According to DFT-r2SCAN, CaMgCuGa [C2/m] has a reflectance at a wavelength of 450 nm of 58 %, a reflectance at a wavelength of 550 nm of 63 %, a reflectance at a wavelength of 633 nm of 66 % and a reflectance at a wavelength of 650 nm of 67 %. At the DFT-r2SCAN level, Li3Pd3Al2 [R3m] shows a V/N of 14 A^3/atom.